- LaAgO2 (space group P63/mmc): HSE calculated minimum direct band gap 4.253 eV
- Pt2AgCu3 (space group P4/mmm): vdW-DF3-opt1 cell volume per atom 13.6 A^3/atom